Calculated properties

r²SCAN predicts that a neutral v_Si center (site 11 of 11) in GeSi11 [Cm, #8] (supercell size: 36 atoms) has a mean outward NN displacement Δr around the defect of -0.113 Å and a maximum host-atom displacement of 0.146 Å.

GGA-PBEsol predicts that a neutral Hf vacancy (site 2 of 2) in Hf2ZrTiN4 [P2/m] (32-atom cell) has a mean outward NN displacement Δr around the defect of 0.103 Å and a maximum host-atom displacement of 0.125 Å.

GGA-PBEsol gives a neutral In_P center in As2In3P [I-4m2, #119] (biaxial ε∥ = -1.5% on (001), 30 atoms/cell) a mean outward NN displacement Δr around the defect of 0.176 Å and a maximum host-atom displacement of 0.258 Å.

GGA-PBEsol predicts that a neutral v_N center in tungsten mononitride [P6_3/mmc, #194] (supercell size: 32 atoms) has a mean outward NN displacement Δr around the defect of -0.030 Å and a maximum host-atom displacement of 0.043 Å.

GGA-PBEsol predicts that a neutral Co vacancy (site 2 of 2) in TaNbCo6 [P-6m2] (24-atom cell) has a mean outward NN displacement Δr around the defect of -0.012 Å and a maximum host-atom displacement of 0.087 Å.

r²SCAN predicts that a neutral O vacancy in Li3OCl [Pm-3m] (40-atom cell) has a mean outward NN displacement Δr around the defect of 0.070 Å and a maximum host-atom displacement of 0.070 Å.

GGA-PBEsol gives a neutral Te-on-Pb antisite in PbCdTe2 [R-3m] (28-atom cell) a mean outward NN displacement Δr around the defect of -0.048 Å and a maximum host-atom displacement of 0.055 Å.

rev-vdW-DF2 gives a neutral v_Te center in trigonal tellurium (supercell size: 27 atoms) a mean outward NN displacement Δr around the defect of -0.394 Å and a maximum host-atom displacement of 0.414 Å.

GGA-PBE predicts that a neutral v_O center in ferroelectric lithium metatantalate (supercell size: 40 atoms) has a mean outward NN displacement Δr around the defect of 0.029 Å and a maximum host-atom displacement of 0.117 Å.

GGA-PBEsol predicts that a neutral v_O center (next to 3 Mg and 1 Sn) in MgO2Sn [P2_1/m, #11] (supercell size: 32 atoms) has a mean outward NN displacement Δr around the defect of 0.000 Å and a maximum host-atom displacement of 0.520 Å.

GGA-PBE predicts that a neutral v_Co center in O3-sodium cobalt oxide [R-3m, #166] (supercell size: 28 atoms) has a mean outward NN displacement Δr around the defect of 0.218 Å and a maximum host-atom displacement of 0.234 Å.

PBE+D3(BJ) gives a neutral v_Se center (site 6 of 6) in Bi4Se3Te3 [Pm, #6] (supercell size: 40 atoms) a mean outward NN displacement Δr around the defect of -0.097 Å and a maximum host-atom displacement of 0.318 Å.

GGA-PBE predicts that a neutral v_Sn center in KO3RbSn2 [R-3m, #166] (supercell size: 28 atoms) has a mean outward NN displacement Δr around the defect of 0.299 Å and a maximum host-atom displacement of 0.566 Å.

GGA-PBEsol predicts that a neutral v_Mg center in AlMg3Pt2 [Fd-3m, #227] (supercell size: 24 atoms) has a mean outward NN displacement Δr around the defect of -0.029 Å and a maximum host-atom displacement of 0.087 Å.

GGA-PBEsol predicts that a neutral Sn_Te center (site 1 of 2) in Pb4S2SnTe3 [C2/m, #12] (supercell size: 30 atoms) (remark: doubtful: the cell's symmetry or starting geometry may have kept it from a lower structure) has a mean outward NN displacement Δr around the defect of -0.079 Å and a maximum host-atom displacement of 0.133 Å.

GGA-PBE gives a neutral v_As center (site 2 of 3) in Al3As3GaP [R3m, #160] (supercell size: 32 atoms) a mean outward NN displacement Δr around the defect of -0.178 Å and a maximum host-atom displacement of 0.363 Å.